First-principles data

Ga on Zr's site in ZrN (space group Fm-3m) (rich limits set by the pure elements or spontaneous vacancies, ignoring other compounds) was studied in r2SCAN (remark: not checked against measurements), where its solution energy (Zr-rich, Ga from bulk Ga) equals 4.19 eV and its solution energy (N-rich, Ga from bulk Ga) equals 1.98 eV.
Within binary-encounter-Bethe (BEB) theory on G0W0 levels//ωB97X-D3(BJ), gaseous ZrCp(NMe2) (name: (cyclopentadienyl)(dimethylamido)zirconium) (remark: not checked against measurements) is found to have a total electron-impact ionization cross section at 50 eV of 27.3 Å², a total electron-impact ionization cross section at 70 eV of 28.1 Å², a total electron-impact ionization cross section at 100 eV of 26.8 Å², a total electron-impact ionization cross section at 200 eV of 20.8 Å², a total electron-impact ionization cross section at 500 eV of 12.0 Å² and a total electron-impact ionization cross section at 1000 eV of 7.21 Å².
The removal of one surface atom as HfF(g) on initially clean HfN(100) after adsorption of 4.9 F atoms per nm² (0.81 nm² slab cell) was studied in RPBE//r2SCAN+rVV10 (remark: not checked against measurements; an upper bound; r2SCAN+rVV10's magnetism here may be an artefact), where its removal energy (at the easiest site found, with any ligands taken from the surface) equals 6.34 eV.
Ga on C's site in 3C-SiC (space group F-43m) (charge -1) was studied in HSE06 (partly with r2SCAN force constants) + T-matrix (remark: not checked against measurements; the defect's scattering is probably a little low; a charged defect's resonance can depend on the cell's size), where its lowest resonant phonon-scattering frequency (sharp or broad, from the scattering phase shifts) equals 4.9 THz.
Within HSE06 on r2SCAN geometries, an O atom (bonded to 1 In and 3 Zn; 2.96 Å from the defect) at an O vacancy with one H 3.6 Å away (charge -1; as H on metal; the missing O was bonded to 2 In and 1 Zn; the metals nearest to the vacant site are In at 1.6 Å, In at 2.1 Å, In at 2.2 Å, Zn at 2.6 Å and Zn at 3.1 Å) in non-crystalline In–Ga–Zn oxide with [In]:[Ga]:[Zn] = 3:1:1 (remark: such values missed their lab check; a learned potential made the glass; it may ionize in a larger cell; metals trap two of the electrons, and in HSE06 such forms are almost never as stable as charge +1) is found to have a quadrupole coupling C_Q of ¹⁷O of -3.57 MHz.
the reaction 2 Ni(iPr-dad)2(g) + 6 Al(CH3)3(g) → Ni2Al3(s) + 3 AlH(CH3)2(g) + 12 CH3CCH(g) + 8 HCN(g) + 41/2 H2(g) (iPr-dad: 1,4-diisopropyl-1,4-diazabutadiene) was studied in rev-vdW-DF2 (remark: this method missed its lab check, putting depositions too far uphill), where its electronic reaction energy equals 42.39 eV, its reaction free energy with each gas at 1 bar (200 °C) equals 12.48 eV, its reaction free energy with each gas at 1 bar (300 °C) equals 7.44 eV and its reaction free energy with each gas at 1 bar (400 °C) equals 2.36 eV.
Within RPBE on rescaled r2SCAN geometries, a free-standing wire, 0.57 nm across and running along [100], of osmium monosilicide (space group Pm-3m) (wire stoichiometry Os<sub>3</sub>Si<sub>3</sub>, 6 atoms in the 1D unit cell) (remark: this method missed its lab check on elements' work functions) is found to have a work function of 4.34 eV.
Within HSE06, a Si atom (bonded to 1 H at 1.43 Å and 3 N at 1.71 to 1.76 Å; bonded to the added H; 3.6 Å into the amorphous Si3N4 from the interface) at interstitial H (charge -1; 4.6 Å into the amorphous Si3N4 from the interface) in a stack of (001)Si/Si<sub>3</sub>N<sub>4</sub> structure (remark: one small model of the interface) is found to have an intrinsic-atomic-orbital (IAO) charge of Si (ground state) of 1.23 e.
A Ga atom (neighbours O at 1.83, 1.87 and 1.87 Å; H at 1.69 Å; nearest metal Ga at 2.99 Å; 1.69 Å from the defect) at an O vacancy holding one H (charge +1; as H on metal; the missing O was bonded to 3 Ga; nearest metals Ga at 1.7 Å, Ga at 1.9 Å, Ga at 2.8 Å, Ga at 2.9 Å and Ga at 3.2 Å) in glassy Ga<sub>2</sub>O<sub>3</sub> was studied in r2SCAN ΔSCF (remark: not checked against measurements; a learned potential made the glass; without the cell's charged background, about 0.2 eV higher per unit of positive charge), where its core-level Ga 2p binding-energy shift (relative to its element's mean in the defect-free film) equals 0.22 eV.
Within HSE06+D3(BJ), an O vacancy near the interface of amorphous HfO<sub>2</sub> on monolayer MoS<sub>2</sub> (3.1 Å into the amorphous HfO2 from interface 1, total charge +2, reaction: among the atoms of H in the O vacancy + H on a nearby anion, a step that breaks O-H and forms Hf-H, O-H and O-H) (remark: one path at one site in one model; not checked against measurements) is found to have a reaction energy (final less initial state) of 0.31 eV.
Within transition-state theory on RPBE, a single W atom adsorbed on Ti(0001) at a biaxial strain of −3% (remark: not checked against measurements; functionals disagree on its spin; the clean slab's structure differs between functionals; the prefactor is assumed, and may be tenfold off) is found to have a rate per path of hopping in the easiest direction (25 °C) of 9e+09 s⁻¹, a rate per path of hopping in the easiest direction (100 °C) of 4.2e+10 s⁻¹ and a rate per path of hopping in the easiest direction (250 °C) of 2.6e+11 s⁻¹.
Within all-electron r2SCAN ΔSCF on r2SCAN+rVV10 geometries, an N atom (bonded to N and O) of gaseous nitrous oxide (N2O) (isolated molecule) is found to have a core-level N 1s binding-energy shift (relative to N bonded to 3 H in gaseous NH3) of 7.03 eV.
A Hf atom (bonded to 6 O at 1.94 to 2.44 Å; 2.0 Å from the defect's centre; 3.4 Å into the amorphous HfO2 from the SiO2/HfO2 interface nearest the channel's upper face) at an O vacancy (charge +2; 3.5 Å into the amorphous HfO2 from the SiO2/HfO2 interface nearest the channel's upper face) in a stack of HfO2/SiO2 on Si(110) was studied in PBEsol ΔSCF on HSE06 geometries (remark: atoms' shifts narrowly missed their lab check; one small model of the interface; includes a wider rearrangement of the stack; atoms move off their sites; the defect has rebonded away from its first site; a final state kept from drawing electrons into an empty level; the frozen core made Hf's shifts 21% too large in test molecules), where its core-level Hf 4f binding-energy shift (relative to the mean line inside the amorphous HfO2 without the defect) equals 0.36 eV, its initial-state part of the Hf 4f shift (relative to the mean line inside the amorphous HfO2 without the defect) equals 0.37 eV and its final-state (screening) part of the Hf 4f shift (relative to the mean line inside the amorphous HfO2 without the defect) equals -0.01 eV.
Within PBEsol ΔSCF on HSE06 geometries, an O atom (bonded to 1 H at 0.96 Å, 1 Si at 1.67 Å and 1 Hf at 2.43 Å; bonded to the added H; 1.0 Å into the amorphous SiO2 from the interface) at interstitial H (charge +1; 1.3 Å into the amorphous SiO2 from the interface) in a stack of monoclinic HfO<sub>2</sub>(001) slab supported on non-crystalline SiO<sub>2</sub> (remark: atoms' shifts narrowly missed their lab check; one small model of the interface; includes this model's interface dipole) is found to have a core-level O 1s binding-energy shift (relative to the mean line inside the monoclinic HfO2 without the defect) of 3.32 eV, an initial-state part of the O 1s shift (relative to the mean line inside the monoclinic HfO2 without the defect) of 1.68 eV and a final-state (screening) part of the O 1s shift (relative to the mean line inside the monoclinic HfO2 without the defect) of 1.64 eV.
initially bare bixbyite Y<sub>2</sub>O<sub>3</sub>(111) after replacing 9.3 O per nm² with S (1.94 nm² slab cell) was studied in r2SCAN+rVV10 (remark: a rebuilt layer, which a real surface needn't reach), where its highest occupied level of the slab's upper half (relative to vacuum) equals -6.12 eV and its lowest unoccupied level of the slab's upper half (relative to vacuum) equals -3.29 eV.
NH<sub>2</sub> adsorbed on hydroxylated rutile SnO<sub>2</sub>(110), with 4.7 terminal OH and 4.7 bridging OH per nm² (coverage 0.78 per nm², reacted: NOH3 (with OH from the surface, on Sn)) was studied in RPBE-D3//r2SCAN+rVV10 (remark: not checked against measurements; electrons probably enter the slab's conduction band, so it's sensitive to the cell and method; depends on the slab's thickness; other products may be lower), where its reactive adsorption energy from the gas (negative if exothermic) equals -0.98 eV.
Within DD-PBE0 + transition-state theory with r2SCAN prefactors, a-In-Si-Zn-O (In:Si:Zn = 3:1:2) containing an H_i defect (145-atom model no. 4) (remark: a learned potential made the glass; the activation energy is too high, to judge by measurements on In-Ga-Zn oxides) is found to have a log10 of the defect's diffusivity in cm²/s (charge +1, at 100 °C) of -16.5, a log10 of the defect's diffusivity in cm²/s (charge +1, at 200 °C) of -13.3, a log10 of the defect's diffusivity in cm²/s (charge +1, at 300 °C) of -11.3 and a log10 of the defect's diffusivity in cm²/s (charge +1, at 400 °C) of -9.9.
Within LAK on r2SCAN geometries, an In atom (bonded to 5 O; 2.91 Å from the defect) at an O vacancy (charge 0; the missing O was bonded to 1 In and 3 Zn; nearest metals In at 1.9 Å, Zn at 2.0 Å, Zn at 2.3 Å, Zn at 2.4 Å and In at 2.9 Å) in amorphous In-Zn oxide (In:Zn = 1:1) (remark: such values missed their lab check, which had only other elements; a learned potential made the glass; it may ionize in a larger cell) is found to have a quadrupole coupling C_Q of ¹¹⁵In of 290 MHz.
Within HSE06 on r2SCAN geometries, an O atom (bonded to 2 In and 2 Zn at 2.01 to 2.28 Å) in non-crystalline In–Ga–Zn oxide with [In]:[Ga]:[Zn] = 1:1:2 (quenched structure 8, no defects) (remark: such values missed their lab check; a learned potential made the glass) is found to have a quadrupole coupling C_Q of ¹⁷O of -4.65 MHz.
Within HISS, As on Ge's site next to C on Ge's site in diamond-cubic Ge (space group Fd-3m) (net spin 1 μB at charge 0 and 0 μB at charge -1) (remark: the pair isn't bound at some charges; such barriers missed their lab check, and real ones can be far lower) is found to have a classical capture barrier from the configuration-coordinate curves (electron capture at charge 0) of 0.00 eV, a Marcus capture barrier (electron capture at charge 0) of 0.00 eV and a Marcus capture barrier (hole capture at charge -1) of 0.80 eV.
A gain peak (mostly the Mo-O stretch of O bonded to Mo) in the infrared difference spectrum (after less before, reacting groups only, field normal to the surface, 20 cm-1 line width) of the step MoF6 → MoF5* + F* on HfO<sub>2</sub>(-111) (monoclinic, clean surface) (1.3 nm² per periodic cell) was studied in r2SCAN+rVV10 (remark: not checked against measurements; other bonds also changed, which the equation doesn't show; the product may have lower forms), where its infrared intensity gained (per cell, as that of one line of the same height) equals 7.1 km/mol.
Within rev-vdW-DF2, C<sub>2</sub>H<sub>2</sub>* → CHC* + H* on Ru/Si-terminated CsCl-type RuSi(110) with 14.4 Si/nm² preadsorbed (slab cell with a surface area of 0.97 nm²) (remark: this method missed its lab check on clean surfaces' barriers; the surface itself rearranges; an adsorbed state may be short-lived; the barrier may be too high, as the path starts above the reactants' lowest state; the barrier may be too low, as DFT didn't follow the whole path) is found to have an activation barrier from the adsorbed reactant of 1.84 eV.
Within RPBE//r2SCAN+rVV10, the reaction C2H5* + H* → C2H6(g) (recombinative desorption) at the two atoms of one dimer (Ga-C2H5 and P-H) on otherwise clean GaP(001)-2×4, mixed-dimer model (A<sub>cell</sub> = 2.36 nm²) (remark: r2SCAN+rVV10 missed its lab check on barriers; a higher saddle may lie on the way; the surface rearranged as it relaxed) is found to have an activation barrier of 1.56 eV and a reverse barrier (from the adsorbed products) of 1.75 eV.
Within B3LYP-D4/C-PCM, the first intermediate in the aqueous cleavage of the Al-P bond of AlCl2(H2O)-PH2 (a cluster model of AlP) by HF (3 further explicit waters, etchant at 1 mol/L, a path on which the metal first binds the new group; at this point: with the bond whole and no new group other than water on the metal) is found to have a Al-P distance (bond to the leaving group) of 2.556 Å.
Within ωB97M-V//ωB97X-D3(BJ), the gas-phase dissociation Nb(tBu)F4⁻ → Nb(tBu)F3 + F⁻ (remark: not checked against measurements) is found to have a dissociation energy at 0 K of 3.68 eV.
the gas-phase oxidative addition Rh(MeC(NMe)2)(CO)<sub>2</sub> + Cl<sub>2</sub> → Rh(MeC(NMe)2)Cl<sub>2</sub>(CO)<sub>2</sub> (Me-amd: N,N'-dimethylacetamidinate) was studied in transition-state theory with Eckart tunneling on PBE0-D3(BJ)//ωB97X-D3(BJ) (remark: the same calculation in ωB97M-V missed its lab check on rates; spin-contaminated; may be far slower at low pressure), where its log10 of the rate constant in cm³ molecule⁻¹ s⁻¹ (100 °C, high-pressure limit) equals -17.7, its log10 of the rate constant in cm³ molecule⁻¹ s⁻¹ (200 °C, high-pressure limit) equals -16.8, its log10 of the rate constant in cm³ molecule⁻¹ s⁻¹ (300 °C, high-pressure limit) equals -16.2 and its log10 of the rate constant in cm³ molecule⁻¹ s⁻¹ (400 °C, high-pressure limit) equals -15.8.
Within PBEsol on r2SCAN geometries, one impact of a neutral 50 eV Ar atom on rearranged form of amorphous Si3N4 with NH2 and NH (incident at 75° from the normal, on a line that passes 0.93 Å from H 0.8 Å below the top and 1.55 Å from N 1.4 Å below the top, slab at 0 K, at the moment of the greatest force on the projectile) (remark: not checked against measurements; one trajectory, not a mean; a learned potential made the glass) is found to have a potential energy (relative to the slab at rest and the projectile far away) of 5.09 eV.
Within r2SCAN molecular dynamics, the O PKA in indium gallium zinc oxide (layered, Ga/Zn ordered, cell edges b < a < c, bound to 2 Ga and 2 Zn, 182 atoms in the cell, 0 K, PKA direction [-0.03 -1 -0.16] (44° from the nearest bond direction), aimed 0.7 Å wide of the Ga atom 3.9 Å ahead, one 17.2 eV recoil trajectory) (remark: may be off, as a trajectory didn't conserve energy well; may depend on the k-points and the cell's size) is found to have a potential energy over the perfect crystal's (at 3.12 fs) of 1.37 eV, a potential energy over the perfect crystal's (at 3.91 fs) of 2.12 eV, a potential energy over the perfect crystal's (at 5.5 fs) of 3.92 eV, a potential energy over the perfect crystal's (at 8.9 fs) of 6.32 eV, a potential energy over the perfect crystal's (at 12.78 fs) of 6.81 eV and a potential energy over the perfect crystal's (at 19.33 fs) of 8.46 eV.
the dissociative attachment process e + MoCl<sub>4</sub>(OH) → Cl⁻ + MoCl<sub>3</sub>(OH) in the gas phase was studied in CCSD(T)//ωB97X-D3(BJ) (remark: not checked against measurements; some of this molecule's thresholds have a large triples correction), where its thermochemical threshold energy at 0 K equals -1.30 eV.
the reaction NH3* → NH2* + H* on Rh(211) precovered with 1.7 (EtCp) per nm² (1.78 nm² cell) was studied in RPBE//rev-vdW-DF2, where its activation barrier from the adsorbed reactant equals 1.12 eV and its reverse activation barrier from the separately adsorbed products equals 1.45 eV.
The band of the antisymmetric Si-H stretch of SiH3 bonded to Ge (2 modes per cell) at the reacting site after the step SiH3CH3(g) → SiH3* + CH3* (at the two atoms of one dimer (bare Si and bare Ge)) on otherwise hydrogen-saturated 2×1 silicon (001) surface (2.4 nm² per periodic cell) was studied in PBEsol (remark: the product may have lower forms), where its mean length of the stretching bonds equals 1.499 Å.
Within DD-r2SCAN, a vacant oxygen site neighboring an yttrium dopant on a zirconium site in zircon-type ZrSiO<sub>4</sub> (ground-state structure at each charge state q) (remark: not checked against measurements) is found to have a transition level above valence band (+1/-1) of 4.33 eV, a pressure coefficient of the transition level's height above the valence band (+1/-1) of -11 meV/GPa and a pressure coefficient of the transition level's depth below the conduction band (+1/-1) of 37 meV/GPa.